Computed values

r2SCAN+rVV10 run on monoclinic ordered Ba0.5Sr0.5I2 (P2/m) finished: calculated band gap = 3.83 eV
r²SCAN run on orthorhombic RbBaHf6N9 (Imm2) finished: bulk modulus = 162 GPa
r²SCAN run on CuInSnS4 (Imma) finished: net moment = 0.00 μB per atom
r2SCAN+U run on MnTi23O48 (Cm) finished: bulk modulus = 196 GPa
r²SCAN run on monoclinic CaY4N4 (P2/m) finished: shear modulus = 79 GPa, Young's modulus = 193 GPa
PET-MAD, on structures that it relaxed and DFT didn't run on Mo6AsTe6Br (R-3), (01-12) surface (remark: on (01−12), next to As and Mo) finished: barrier to splitting adsorbed H2 by a learned potential, which relaxed the structures = 0.23 eV, transition-state energy for splitting H2 by a learned potential, which relaxed the structures = -0.17 eV, energy of H2's fragments side by side by a learned potential, which relaxed the structures = -0.24 eV
r²SCAN run on tetragonal Fe2Ga (I4/mmm), (110) surface finished: surface energy = 1.64 J/m²
r²SCAN run on CsBaHO (F-43m) finished: shear modulus = 14 GPa, Young's modulus = 35 GPa
r2SCAN+U run on CuVO2 (C2/m) finished: density = 5.38 g/cm³, energy above competing phases = 49 meV/atom
r²SCAN run on Rh2GaAs (P21), (10-1) surface (remark: on (10−1), next to Rh) finished: barrier to splitting gaseous CH4 in r2SCAN = 0.98 eV, transition-state energy for splitting CH4 in r2SCAN = 0.98 eV, energy of CH4's fragments side by side in r2SCAN = 0.70 eV
r²SCAN run on Ag11AlTcO4(PO4)3 (P1) finished: shear modulus = 10 GPa, Young's modulus = 29 GPa
HSE run on tetragonal Cs10Ge4Te3 (P-42m) finished: calculated least direct gap = 1.68 eV, calculated band gap with spin-orbit coupling = 1.65 eV
r²SCAN run on tetragonal Li9MoN5 (I-4) finished: shear modulus = 59 GPa, Young's modulus = 138 GPa
r2SCAN+rVV10 run on rhombohedral YInS2 (R-3m), (0001) surface finished: surface energy = 0.21 J/m²
r²SCAN run on rhombohedral Li3Ti3V5Co8Si8 (R3m) finished: bulk modulus = 188 GPa
RPBE run on tetragonal Ta3Ru8Sn5 (P4/mmm), compare: mixture finished: volume in RPBE = 16.83 Å³ per atom, formation energy in RPBE = -0.193 eV per atom